orthorhombic MoRh$_{5}$ (Cmmm, no. 65)
functional: r2SCAN meta-GGA
Θ$_{D}$ (elastic): 497.4 K